Computed values

hexagonal SbI3 (P6_3, no. 173), uniaxial strain ε = -2.4% along [11-20] by LDA (remark: doubtful) => calculated smallest direct gap 1.159 eV; vs experiment: unstrained SbI3 (R-3): band gap 2.2 eV
trigonal HfZrTiN3 (P3m1, no. 156), +3% (0001) biaxial strain by PBEsol => energy relative to the unstrained cell 27.15 meV/atom, mean in-plane stress, positive in tension 13.16 GPa